Simulation summary

Q: What does HSE06 give for Ni5Pt3Si4 (I-42m)?
A: The calculated band gap is 0.0 eV.

Task: estimate the M06-SX result for monoclinic Ni₂Cu₄SiGeO₁₀ (Cm).
Answer: calculated band gap 3.9 eV

Task: estimate the PBEsol+DMFT result for Mn2AlZn (P4/mmm).
Answer: calculated band gap 0.0 eV

Task: estimate the r2SCAN result for the (100) surface plane of tetragonal BiBaS₂F (P4/nmm) (d_slab = 6.3 Å).
Answer: calculated band gap 0.2 eV